{"formula": "Sn3Sb2", "sg": "R-3m", "xc": "rev-vdW-DF2", "magnetic moment [μB per atom]": 0.0}
{"formula": "ZnAsSe3", "sg": "R-3", "xc": "r2SCAN+rVV10", "magnetic moment [μB per atom]": 0.0}
{"formula": "KAlSn", "sg": "P6_3/mmc", "xc": "DFT (r2SCAN)", "magnetic moment [μB per atom]": 0.0}
{"formula": "CsZr2Te6", "sg": "Immm", "xc": "DFT (LDA)", "magnetic moment [μB per atom]": 0.0}
{"formula": "PbBiAsTe", "sg": "Pmm2", "xc": "vdW-DF3-opt2", "magnetic moment [μB per atom]": 0.0}
{"formula": "ReCoP", "sg": "Pnma", "xc": "BEEF-vdW", "magnetic moment [μB per atom]": 0.0}
{"formula": "Hg4SiSe6", "sg": "Cc", "xc": "r2SCAN+rVV10", "magnetic moment [μB per atom]": 0.0}
{"formula": "Li2IrPd", "sg": "R-3m", "xc": "DFT (r2SCAN)", "magnetic moment [μB per atom]": 0.0}
{"formula": "BaAu2Bi2", "sg": "Cmmm", "xc": "DFT-PBE", "magnetic moment [μB per atom]": 0.0}
{"formula": "ZrMo3P4", "sg": "P-6m2", "xc": "DFT (r2SCAN)", "magnetic moment [μB per atom]": 0.0}
{"formula": "LiGdS2", "sg": "R-3m", "xc": "DFT (r2SCAN)", "magnetic moment [μB per atom]": 0.0}
{"formula": "KAlAs2", "sg": "Fmmm", "xc": "r2SCAN+rVV10", "magnetic moment [μB per atom]": 0.0}
{"formula": "CrOs2Be", "sg": "Fm-3m", "xc": "DFT (r2SCAN)", "remark": "the magnetic order is undecided", "magnetic moment [μB per atom]": 0.1}
{"formula": "SrCaPd", "sg": "Pnma", "xc": "DFT-PBE", "magnetic moment [μB per atom]": 0.0}
{"formula": "bromine monochloride", "sg": "C2/m", "xc": "r2SCAN+rVV10", "magnetic moment [μB per atom]": 0.0}
{"formula": "Na4Al3BS8", "sg": "C2", "xc": "r2SCAN+rVV10", "magnetic moment [μB per atom]": 0.0}